amorphous InGaZnO$_{4}$ with a low mass density of 5.24 g cm⁻³, O atom (bonded to 3 In; 3.95 Å from the defect) at an O vacancy holding one H (charge -1; as H on metal; the missing O was bonded to 2 In and 1 Ga; nearest metals In at 1.6 Å, In at 2.0 Å, In at 2.9 Å, In at 3.5 Å and Ga at 3.5 Å) by DFT-r2SCAN (remark: not checked against measurements; a learned potential made the glass; metals trap two of the electrons, and in HSE06 such forms are almost never as stable as charge +1; without the cell's charged background, about 0.2 eV higher per unit of positive charge; with the core hole its sign may differ) => initial-state O 1s core-level shift (CLS) from the mean O binding energy in the defect-free film -0.61 eV, initial-state O 1s core-level binding energy shift relative to the same atom in the defect-free structure -0.12 eV